{"compound": "Ni₅AlSb", "space_group": "No. 123", "method": "r2SCAN", "remark": "metallic, and in good metals electrons carry most of the heat", "Pugh's ductility index (B/G)": 2.48, "longitudinal sound velocity [km s⁻¹]": 5.64, "transverse sound velocity [km s⁻¹]": 2.89, "mean sound speed [km s⁻¹]": 3.24, "Debye temperature θD [K]": 411, "κL,min [W m-1 K-1]": 1.2}
{"compound": "molybdenum(VI) oxide (MoO₃)", "space_group": "No. 7", "method": "r2SCAN shifted to the HSE06 gap", "index of refraction for 589 nm light polarized perpendicular to the bc-plane": 2.22, "index of refraction for c-polarized light (589 nm)": 2.56, "refractive index along the b axis at 589 nm": 2.57, "experiment": "MoO3 (Pnma): refractive index 2.3"}